Computed values

melt-quenched amorphous InGaZnO4 (quench rate 270 K/ps), O atom (bonded to 1 In, 1 Ga and 1 Zn; 3.03 Å from the defect) at an O vacancy holding one H (charge +1; as H on metal; the missing O was bonded to 2 In and 2 Zn; nearest metals Zn at 1.8 Å, Zn at 1.8 Å, In at 2.6 Å, In at 2.7 Å and Ga at 2.8 Å) | r²SCAN (remark: such values missed their lab check; a learned potential made the glass) | C_Q(¹⁷O): 5.39 MHz | quadrupole asymmetry parameter η: 0.42